According to HSE06, orthorhombic Sr2GeO4 in Pna21 has an electronic part of the relative permittivity (ε_el) of 3.11, a refractive index of 1.76, an optical anisotropy Δn of 0.017, a reflectance R (hν < E_g) of 0.077 and an electronic polarizability volume of 10.3 Å³ per formula unit.
At the r2SCAN and r2SCAN+rVV10 level, triclinic BaSiTe3 in P-1 shows an electronic part of the relative permittivity (ε_el) of 7.66, an ionic contribution to the dielectric constant of 16.7, a refractive index of 2.77, an optical anisotropy Δn of 0.338, a reflectance R (hν < E_g) of 0.220 and an electronic polarizability volume of 29.3 Å³ per formula unit.
At the r2SCAN level, rhombohedral Ga3O3(AsO4) in R3m shows an electronic part of the relative permittivity (ε_el) of 3.46, an ionic contribution to the dielectric constant of 6.11, a refractive index of 1.86, an optical anisotropy Δn of 0.010, a reflectance R (hν < E_g) of 0.091 and an electronic polarizability volume of 13.7 Å³ per formula unit.
According to r2SCAN, hexagonal barium platinum oxide (BaPtO3) in P63mc has an electronic part of the relative permittivity (ε_el) of 4.69, an ionic contribution to the dielectric constant of 8.25, a refractive index of 2.17, an optical anisotropy Δn of 0.553, a reflectance R (hν < E_g) of 0.136 and an electronic polarizability volume of 10.3 Å³ per formula unit.